Calculated properties

| formula | functional | remark | result |
|---|---|---|---|
| the reaction CH3CHCH2* → CH2CHCH2* + H* on Al-terminated θ-CuAl2(001) | optB88-vdW//rev-vdW-DF2 | the same calculation in rev-vdW-DF2 missed its lab check | activation energy (Ea) relative to the adsorbed reactant state 1.29 eV; Ea,app (from the gas-phase reactant) 0.13 eV |
| the reaction CH2C(O)CHCCHC* → CCHCCHCO* + CH2* on Rh(111) | optB88-vdW//rev-vdW-DF2 | the same calculation in rev-vdW-DF2 missed its lab check | activation energy (Ea) relative to the adsorbed reactant state 1.15 eV |
| loss of one I atom from adsorbed SiH2I2 to the surface, forming SiH2I* and I*, on Si-terminated NbSi2(10-12) | r2SCAN+rVV10//rev-vdW-DF2 | the same calculation in rev-vdW-DF2 missed its lab check; an adsorbate has partly split; it probably has a faster way to split | activation energy (Ea) relative to the adsorbed reactant state 0.00 eV |
| surface reaction CHC_ads → C2_ads + H_ads on single-crystal Ru(10-11) | rev-vdW-DF2 | this method missed its lab check | activation energy (Ea) relative to the adsorbed reactant state 1.44 eV |